First-principles data

Within B3LYP-D4/C-PCM, the intermediate for Si-O bond breaking in wet etching of SiO₂ by aqueous H₂PO₄⁻ (cluster model Si(OSiH₃)₃-OSiH₃) (3 further explicit waters, etchant at 1 mol/L, associative path; at this point: adduct) is found to have an interatomic distance r(Si-O) for the bond to the departing group of 1.685 Å.

Within B3LYP-D4/C-PCM, the second transition state in the aqueous cleavage of the Si-O bond of Si(OH)3-OH by HF (6 further explicit waters, etchant at 1 mol/L, associative path; at this point: H transfer) is found to have an interatomic distance r(Si-O) for the bond to the departing group of 1.793 Å and a magnitude of the imaginary wavenumber of 460 cm⁻¹.

the transition state of the gas-phase ligand exchange Ni(dmap)2 + Si2H6 → NiH(dmap) + CH3N(CH3)CH2CH(CH3)OSiH2SiH3 (triplet path, step 2 of 2; dmap: 1-dimethylamino-2-propoxide) was studied in ωB97X-D3(BJ), where its Si-O internuclear distance for the bond formed in going from reactants to products equals 1.83 Å and its Si-O Mayer bond order (bond formed by the reaction) equals 0.64.

the second intermediate in the aqueous cleavage of the Si-O bond of Si(OH)3-OB(OH)2 (a cluster model of borosilicate glass) by HF with H3PO4 (3 further explicit waters, etchant at 1 mol/L, its parts already together, associative path; at this point: adduct) was studied in B3LYP-D4/C-PCM, where its interatomic distance r(Si-O) for the bond to the departing group equals 1.798 Å, its silicon–fluorine distance in the new bond equals 1.708 Å and its angle between the newly formed bond and the leaving-group bond equals 177 degrees.

Within B3LYP-D4/C-PCM, the second transition state in the aqueous cleavage of the Si-O bond of Si(OH)2F-OH by HO2⁻ (keeping its O-O bond) (3 further explicit waters, etchant at 1 mol/L, associative path; at this point: Si-O breaks and H transfer) is found to have an interatomic distance r(Si-O) for the bond to the departing group of 2.258 Å and a magnitude of the imaginary wavenumber of 186 cm⁻¹.

Int-1 of uncatalysed aqueous hydrolysis of Si–O in the SiO₂ model cluster Si(OH)₂F–OSiH₃ (2 further explicit waters, in pure water, associative path; at this point: adduct) was studied in B3LYP-D4/C-PCM, where its interatomic distance r(Si-O) for the bond to the departing group equals 1.648 Å.

Within B3LYP-D4/C-PCM, the first transition state in the aqueous cleavage of the Si-O bond of Si(CH2CH2CF3)(OH)2-OSiH3 (a cluster model of a low-k film or a silane's monolayer) by HF (3 further explicit waters, etchant at 1 mol/L, associative path; at this point: Si-F forms and H transfer) is found to have an interatomic distance r(Si-O) for the bond to the departing group of 1.688 Å, a magnitude of the imaginary wavenumber of 154 cm⁻¹, a forming Si–F bond distance of 2.168 Å and an entering group–reaction centre–leaving group angle of 175 degrees.

the first transition state in the aqueous cleavage of the Si-O bond of Si(OH)F2-OSiH3 (a cluster model of SiO2) by HF (2 further explicit waters, etchant at 1 mol/L, associative path; at this point: Si-F forms and H transfer) was studied in B3LYP-D4/C-PCM, where its interatomic distance r(Si-O) for the bond to the departing group equals 1.613 Å, its magnitude of the imaginary wavenumber equals 229 cm⁻¹, its forming Si–F bond distance equals 2.244 Å and its entering group–reaction centre–leaving group angle equals 83 degrees.

the transition state of the gas-phase ligand exchange Ru(acac)2(CO)2 + SiH(CH3)3 → RuH(acac)(CO)2 + Si(CH3)3(OC(CH3)(CHC(CH3)(O))) (singlet path; acac: acetylacetonate) was studied in ωB97X-D3(BJ), where its forming Si–O bond length equals 1.97 Å and its forming-bond Si-O Mayer BO equals 0.53.

Within B3LYP-D4/C-PCM, the first intermediate in the aqueous cleavage of the Si-O bond of SiF3-OSi(OH)3 (a cluster model of SiO2) by HF2⁻ (1 further explicit water, etchant at 1 mol/L, associative path; at this point: adduct) is found to have an interatomic distance r(Si-O) for the bond to the departing group of 1.646 Å.

Within B3LYP-D4/C-PCM, the fourth intermediate in the aqueous cleavage of the Si-N bond of Si(NHSiH3)F2-NHSiH3 (a cluster model of silicon nitride) by HF2⁻ (3 further explicit waters, etchant at 1 mol/L, associative path; at this point: adduct) is found to have a silicon–oxygen distance in the new bond of 1.930 Å and an angle between the newly formed bond and the leaving-group bond of 82 degrees.

Within B3LYP-D4/C-PCM, the second intermediate in the aqueous cleavage of the Si-O bond of SiF3-OAl(OH)2(H2O) (a cluster model of a silicate of Al) by H3PO4 (3 further explicit waters, etchant at 1 mol/L, associative path; at this point: adduct) is found to have an interatomic distance r(Si-O) for the bond to the departing group of 1.782 Å.

Within B3LYP-D4/C-PCM, the second transition state in the aqueous cleavage of the Si-O bond of SiF3-OZr(OH)3 (a cluster model of a silicate of Zr) by HF (3 further explicit waters, etchant at 1 mol/L, associative path; at this point: 2 H transfers) is found to have an interatomic distance r(Si-O) for the bond to the departing group of 1.645 Å and a magnitude of the imaginary wavenumber of 472 cm⁻¹.